| formula | symmetry | method | result |
|---|---|---|---|
| hexagonal NbSeS | P6_3mc, No. 186 | r²SCAN+rVV10 | mean Bader atomic volume of niobium 13.2 Å³; mean Bader atomic volume of selenium 25.7 Å³; mean Bader atomic volume of sulfur 23.7 Å³ |
| In2Te3 | P21/c | r²SCAN+rVV10 | mean Bader atomic volume of indium 24.2 Å³; mean Bader atomic volume of tellurium 44.8 Å³ |
| tetragonal YInGa2 | P4/mmm, No. 123 | r2SCAN meta-GGA | mean Bader atomic volume of yttrium 15.9 Å³; mean Bader atomic volume of indium 23.8 Å³; mean Bader atomic volume of gallium 22.1 Å³ |
| Cu5RhBr12 | C2/m | r²SCAN+U+rVV10 | mean Bader atomic volume of copper 12.2 Å³; mean Bader atomic volume of rhodium 14.4 Å³; mean Bader atomic volume of bromine 30.3 Å³ |
| monoclinic Cs2KNa2ReO6 | C2/m, No. 12 | r2SCAN meta-GGA | mean Bader atomic volume of cesium 34.7 Å³; mean Bader atomic volume of potassium 19.4 Å³; mean Bader atomic volume of sodium 9.3 Å³; mean Bader atomic volume of rhenium 8.8 Å³; mean Bader atomic volume of oxygen 16.6 Å³ |
| hexagonal BaIr2Ga9 | P6/mmm, No. 191 | r2SCAN meta-GGA | mean Bader atomic volume of barium 27.4 Å³; mean Bader atomic volume of iridium 21.8 Å³; mean Bader atomic volume of gallium 17.7 Å³ |
| monoclinic RbReO3S | P2_1/c, No. 14 | r2SCAN meta-GGA | mean Bader atomic volume of rubidium 26.5 Å³; mean Bader atomic volume of rhenium 13.2 Å³; mean Bader atomic volume of oxygen 18.3 Å³; mean Bader atomic volume of sulfur 36.6 Å³ |
| monoclinic Rb2ThSnTe4 | P2/m, No. 10 | r²SCAN+rVV10 | mean Bader atomic volume of rubidium 30.2 Å³; mean Bader atomic volume of thorium 24.6 Å³; mean Bader atomic volume of tin 26.4 Å³; mean Bader atomic volume of tellurium 50.0 Å³ |